First-principles data

r2SCAN run on MgPd6In [P-6m2, #187] finished: resistivity times mean free path along worst axis = 12.1 ×10⁻¹⁶ Ω m²
r2SCAN run on Ba3LaO4 [I4/mmm] finished: resistivity times mean free path along worst axis = 36.9 ×10⁻¹⁶ Ω m²
r2SCAN+rVV10 run on Y5AuTe4 [I4/m, #87] finished: resistivity times mean free path along worst axis = 71.6 ×10⁻¹⁶ Ω m²
r2SCAN run on Mo2Rh [I4/mmm] finished: resistivity times mean free path along worst axis = 12.4 ×10⁻¹⁶ Ω m²
r2SCAN run on CoRh9Ir2 [P4/mmm, #123] finished: resistivity times mean free path along worst axis = 13.6 ×10⁻¹⁶ Ω m²
r2SCAN+rVV10 run on CaZrSb2 [R-3m, #166] finished: resistivity times mean free path along worst axis = 66.4 ×10⁻¹⁶ Ω m²
r2SCAN run on Sc3Pt2Zn [P-3m1] finished: resistivity times mean free path along worst axis = 17.8 ×10⁻¹⁶ Ω m²
r2SCAN run on Ca2Pd9As3 [C2/c, #15] finished: resistivity times mean free path along worst axis = 31.7 ×10⁻¹⁶ Ω m²
r2SCAN run on ErCoGe [Pnma, #62] finished: resistivity times mean free path along worst axis = 56.1 ×10⁻¹⁶ Ω m²
r2SCAN run on Mn5Co4Ru [P4/mmm, #123] finished: resistivity times mean free path along worst axis = 16.7 ×10⁻¹⁶ Ω m², spin polarisation of current = 47 %
r2SCAN+rVV10 run on Au5Bi6 [C2/m, #12] finished: resistivity times mean free path along worst axis = 19.1 ×10⁻¹⁶ Ω m²
r2SCAN run on Ti2MoCu [P4/mmm, #123] finished: resistivity times mean free path along worst axis = 9.56 ×10⁻¹⁶ Ω m²
r2SCAN run on Sr6AgIn3 [P21/m] finished: resistivity times mean free path along worst axis = 134 ×10⁻¹⁶ Ω m²
r2SCAN run on MnRh2Al3 [P4/mmm, #123] finished: resistivity times mean free path along worst axis = 18.4 ×10⁻¹⁶ Ω m², spin polarisation of current = 37 %
r2SCAN+rVV10 run on Pd5InSe2 [I4/mmm] finished: resistivity times mean free path along worst axis = 58.5 ×10⁻¹⁶ Ω m²
r2SCAN run on TiRuO4 [Cmmm] finished: resistivity times mean free path along worst axis = 501 ×10⁻¹⁶ Ω m²
r2SCAN run on CuAgZn2 [P4/mmm, #123] finished: resistivity times mean free path along worst axis = 8.37 ×10⁻¹⁶ Ω m²
r2SCAN run on ordered Hf0.5Zr0.5Au2 [P4/mmm, #123] finished: resistivity times mean free path along worst axis = 40.4 ×10⁻¹⁶ Ω m², spin polarisation of current = 19 %
r2SCAN run on Fe2Rh4ZnGa [P4/mmm] finished: resistivity times mean free path along worst axis = 27.5 ×10⁻¹⁶ Ω m², spin polarisation of current = 90 %
r2SCAN run on TmRuGe [Pnma, #62] finished: resistivity times mean free path along worst axis = 27.8 ×10⁻¹⁶ Ω m²
r2SCAN run on Sc3Hf5As8 [R-3m, #166] finished: resistivity times mean free path along worst axis = 16.4 ×10⁻¹⁶ Ω m²
r2SCAN run on Mg4InGa15 [P4/mmm] finished: resistivity times mean free path along worst axis = 10.2 ×10⁻¹⁶ Ω m²
r2SCAN run on BaPt2Au [R-3m, #166] finished: resistivity times mean free path along worst axis = 82.5 ×10⁻¹⁶ Ω m²
r2SCAN run on Zr2AgIn5 [Pbam, #55] finished: resistivity times mean free path along worst axis = 20.8 ×10⁻¹⁶ Ω m²